Simulation summary

TaVHgC in P-3m1 by r2SCAN => cell volume per atom 15 Å³/atom
TaTeSe in C2/m by r2SCAN+D4 => bulk elastic modulus 39 GPa
Cs₂Ba₄NiZn₄Si₂₉ in I-4 by r2SCAN => enthalpy of formation -0.2 eV per atom
Sc6HfZr2 in Amm2, (001) surface by PBEsol => surface energy γ 1.4 J/m2
MgBe₂N₂ in P-3m1 by a search for surface states (r2SCAN) => computed energy range of the band gap covered by surface states 1.66 eV, computed extension of filled surface states into the gap from the valence band edge 0.00 eV, computed intrusion of empty surface bands into the bulk gap 1.66 eV
NaAlSi in P6₃/mmc by r2SCAN => net magnetic moment μ 0.0 μ_B/atom
Zr₂N₂Te in P-3m1, (01-11)-oriented surface by r2SCAN => surface energy γ 0.8 J/m2
Cs2Dy2SeS3 in R-3m, (0001) surface by r2SCAN+rVV10 => surface energy γ 0.5 J/m2
NaAgSnTe₂ in Pnma, (102)-oriented surface by r2SCAN+rVV10 => surface energy γ 0.3 J/m2
Zn20BeS20 in P1 by r2SCAN => net magnetic moment μ 0.0 μ_B/atom
Cu7Al2O10 in P-1 by r2SCAN+U+rVV10 => net magnetic moment μ 0.0 μ_B/atom
HfHgB in P-3m1 by r2SCAN+rVV10 => net magnetic moment μ 0.0 μ_B/atom